DFT results

Crystal & Symmetry & Case & Functional & Result \\
\hline
alpha-Nb$_2$CuO$_6$ & - & at a temperature of 600 K & r²SCAN & third-order force as a percentage of the second-order force for classical thermal displacements 21; percentage contribution of four-phonon processes to the scattering of heat-carrying phonons 16; coherences' conductivity κ$_C$ as a percentage of total lattice thermal conductivity 37 \\
LaNiSi & I41md & - & r²SCAN & vibrational Helmholtz free energy at 50 K 30 meV per atom; vibrational Helmholtz free energy at 100 K 26 meV per atom; vibrational Helmholtz free energy at 200 K 5 meV per atom; vibrational Helmholtz free energy at 298 K -26 meV per atom; vibrational Helmholtz free energy at 600 K -164 meV per atom; vibrational Helmholtz free energy at 1000 K -407 meV per atom \\
AlMg$_2$AgS$_4$ & No. 121 & - & r²SCAN & ε(0) 7 \\
PtBaSi & No. 198 & - & PBEsol + SOC & ħω_p 2.2 eV; rms electron speed at E$_F$ 0.44 ×10⁶ m/s; N_↑(E$_F$) + N_↓(E$_F$) 0.23 per eV per atom; λ 0.19; transport EPC parameter 0.18; phonon energy ħω where cumulative λ$_{tr}$(ω) reaches λ$_{tr}$/2 12 meV \\